rhombohedral Ca3Sb2S4Te2 (R-3m, No. 166) | optB88-vdW | ΔEf: -1.42 eV atom⁻¹
tetragonal Nb2Hf2GeSi (P4mm, No. 99), at the lattice parameters of Nb2Ti2GeSi | DFT (r2SCAN) | DOS near EF (about ±0.2 eV): 0.542 states/eV per atom
GaB2NAs2 (P3m1), at 3 GPa | hybrid DFT (HSE06) | a-axis length: 3.297 Å | cell parameter along the c axis: 8.139 Å | density ρ: 5.530 g/cc | average nearest-neighbor distance: 1.870 Å | min. N–1NN distance: 1.557 Å | distance from nitrogen to the furthest atom in its first coordination sphere: 1.557 Å
SrZrPt2 (P4/mmm) | vdW-DF2 | DOS near EF (about ±0.2 eV): 0.617 states/eV per atom | mean Fermi speed: 4.142 10⁵ m/s
tetragonal YIn2Ga2 (I4/mmm, No. 139) | DFT-PBEsol (remark: without LO-TO splitting) | top zone-centre optical mode: 193 cm⁻¹
trigonal Cd3Sb2 (P-3m1, No. 164), at the lattice parameters of In3Sb2 | DFT (r2SCAN) | DOS near EF (about ±0.2 eV): 0.378 states/eV per atom | direction-averaged Drude plasma frequency: 3.025 eV | ħω_p,ab: 3.113 eV | ħω_p,c: 2.840 eV | (ρλ)_avg over directions: 32.85 10⁻¹⁶ Ω m² | ab-plane ρ × λ: 31.57 10⁻¹⁶ Ω m²
rhombohedral NaTlS2 (R3m, No. 160) | RPA@r2SCAN | ΔEf: -0.72 eV atom⁻¹
rhombohedral SrNiAuZn (R3m, No. 160) | PBEsol+DMFT | max. long-lived d moment (PM state): 0.066 Bohr magnetons | instantaneous d-shell moment (maximum over sites): 0.891 Bohr magnetons | quasi-particle mass in units of the bare band mass: 1.195
rhombohedral ScZn3GaSe6 (R3m, No. 160) | r2SCAN+D3(BJ) | volume: 23.2 A^3/atom
Mg4SSe3 (Amm2) | TM | ΔEf: -1.30 eV atom⁻¹
orthorhombic ScBiAs2O8 (Pnc2, No. 30) | DFT-PBEsol | longitudinal wave speed cL in a polycrystal: 5.718 km s⁻¹ | shear sound speed (polycrystalline): 2.814 km s⁻¹ | Debye temperature from elastic constants: 412.9 K
tetragonal Cu2MnSiSe4 (I-42m, No. 121), under biaxial strain of +1.6% in the (001) plane, other dimensions fixed | SevenNet-0 (machine-learned potential) | lowest q = 0 optical phonon frequency ν_opt (minus sign if imaginary): 53.91 cm⁻¹
orthorhombic Cs2Li2TiTe4 (C222, No. 21) | MACE-MPA-0 (machine-learned potential) | volume: 38.5 A^3/atom
monoclinic Mg4CdZnO6 (P2/m, No. 10) | PET-MAD-S 1.6 (machine-learned potential) | volume: 10.0 A^3/atom
monoclinic ordered Fe5Si0.5Ge0.5 (C2/m, No. 12) | DFT (LDA) | magnetic moment: 1.53 Bohr magnetons per atom
tetragonal FePt2Pd (P4/mmm, No. 123) | DFT-PBEsol (remark: not the ground state) | bulk modulus B0: 231 GPa
orthorhombic ZrNbWPd (Immm, No. 71), under uniaxial strain of -1% in the [010] direction | DFT (r2SCAN) | lowest q = 0 optical phonon frequency ν_opt (minus sign if imaginary): 58.48 cm⁻¹
orthorhombic ordered Si0.5Ge0.5 (Pmma, No. 51), under an applied pressure of 3 GPa | PBEsol+SOC | calculated band gap: 0.17 eV [measured: Si0.5Ge0.5 (alloy, amorphous): optical gap 1.43 eV (film, hydrogenated a-Si,Ge:H, about 50 at.% Ge, magnetron sputtered, Tauc plot)]
Sr2ZnO3 (Immm) | vdW-DF-cx | ΔEf: -2.41 eV atom⁻¹
tetragonal TiAu2 (I4/mmm, No. 139), biaxially strained by +2.4% in the (100) plane | DFT (r2SCAN) | lowest q = 0 optical phonon frequency ν_opt (minus sign if imaginary): 108.2 cm⁻¹
orthorhombic AlSn3Cu2 (Fmm2, No. 42) | revTPSS | DOS near EF (about ±0.2 eV): 0.371 states/eV per atom
NbPt2 (Immm), +4.5% shear strain between [100] and [001] | HISS | DOS near EF (about ±0.2 eV): 0.381 states/eV per atom | mean Fermi speed: 8.489 10⁵ m/s | E(ε) − E(0): 8.379 meV per atom | shearing stress: 3.745 GPa
cubic ordered GaSb0.75P0.25 (P-43m, No. 215) | MS-PBEl | volume: 26.6 A^3/atom
cubic TiSiO4 (F-43m, No. 216) | v2-sregTM (remark: doubtful) | mh* (harmonic average over directions): 1.633 mₑ
tetragonal Cu2CaSiSe4 (I-42m, No. 121) | DFT-PBEsol | Debye temperature from elastic constants: 170.1 K
monoclinic MgThI4Br2 (C2/m, No. 12) | rVV10 | bulk modulus B0: 13 GPa
Pb4P2IBr (P2/m), on the lattice of Ba4P2IBr | PET-MAD-S 1.6 (machine-learned potential) (remark: without LO-TO splitting) | top zone-centre optical mode: 162 cm⁻¹
AgScSe2 (R-3m) | DFT-PBEsol | ΔEf: -1.04 eV atom⁻¹
tetragonal Cu5SnSb (P4/mmm, No. 123) | WC | DOS near EF (about ±0.2 eV): 0.292 states/eV per atom
tetragonal Mg8Cu2AlZn (P422, No. 89) | DFT-PBEsol | DOS near EF (about ±0.4 eV): 0.366 states/eV per atom | highest Gamma-point phonon wavenumber of the calculated cell: 301.3 cm⁻¹ | energy of mixing ΔE_mix (reference states: Mg4CuZn and Mg4CuAl, both in space group I422): 1.135 meV per atom
rhombohedral Sc2InAlN4 (R-3m, No. 166), biaxially strained by +1.5% in the (0001) plane | DFT (r2SCAN) | a-axis length: 3.202 Å | cell parameter along the c axis: 30.36 Å | density ρ: 5.317 g/cc | average nearest-neighbor distance: 2.218 Å | min. N–1NN distance: 2.161 Å | distance from nitrogen to the furthest atom in its first coordination sphere: 2.306 Å
cubic YTiIrZn (F-43m, No. 216) | DFT-PBEsol | volume: 17.6 A^3/atom